First-principles data

When a surface Mo atom (bonded to 10 Mo, and to 3 C of the adsorbate; 0.1 Å above the adsorbate-free surface's top heavy atom) beside intact adsorbed thiophene on pristine molybdenum (110) substrate (surface concentration Γ = 0.89 nm⁻²) is calculated with RPBE ΔSCF on r2SCAN+rVV10 geometries (remark: its lab check passed, but had no case like this; at best metastable, as a reacted form is lower), the core-level Mo 3d5/2 binding energy (from the Fermi level, calibrated to one measured line) is 227.80 eV and the core-level Mo 3d5/2 binding-energy shift (relative to the substrate's own line) is -0.09 eV.